Calculated properties

RbRuH2Cl8 (#2); HSE06 hybrid DFT; calculated E_g (direct) 1.97 eV